(10-10) trigonal Li2ZrF6 surface, 12.9-Å-thick slab
functional: PBEsol
calculated smallest valence-to-conduction band gap at the same k-point: 6.768 eV

(010) monoclinic ordered ZnS0.75Se0.25 surface [Cm, no. 8], 9.8-Å-thick slab
functional: PBE
ionization energy: 6.0 eV

(11-20) rhombohedral ordered In0.5Al0.5Sb surface [R3m, no. 160], 6.8-Å-thick slab
functional: HSE06@PBE
ionization energy: 5.0 eV

HgZn4SeS2Te2 [R3m]
functional: PET-OMAD-S (machine-learned potential)
remark: doubtful: the cell and its end members may not have kept one structure
enthalpy of mixing ΔH_mix from the R3m end members HgZn4Se3Te2 and HgZn4S3Te2: 4.649 meV atom⁻¹

Si2N2O [Cmc21], B substituting for Si, 1 in 12
functional: PET-OMat-S (machine-learned potential)
substitutional energy: 2.0 eV

monoclinic ordered BiSbSe1.5Te1.5 [Pm, no. 6], 2D sheet, layer number N = 1
functional: PBEsol+D3
remark: doubtful
ionization energy: 5.8 eV

trigonal Ta2TiMoC2 [P3m1, no. 156], tungsten on the titanium site (W_Ti), 1 out of 4
functional: r2SCAN
N(E) within ~0.4 eV of E_F: 0.356 states/eV per atom

monoclinic ZrGeSi4N8 [Pm, no. 6]
functional: GFN1-xTB (tight binding)
bulk modulus B_0: 126 GPa